Calculated properties

With DFT (PBEsol), we obtain for FeAu2Ag6 [C2/m] a mean Fe-site bond distance (CN = 12) of 2.815 Å.
With DFT (PBEsol), we obtain for FePt2Ni4 [C2/m, monoclinic] a mean Fe-site bond distance (CN = 12) of 2.623 Å.
Calculations on Co4PdFe [Cm, monoclinic] with DFT (PBEsol) yield a mean Fe-site bond distance (CN = 12) of 2.509 Å.
With DFT (PBEsol), we obtain for Co10FeCu [Cm] a mean Fe-site bond distance (CN = 12) of 2.462 Å.
Calculations on Co2Pd3Fe4 [C2/m] with DFT (PBEsol) yield a mean Fe-site bond distance (CN = 12) of 2.593 Å.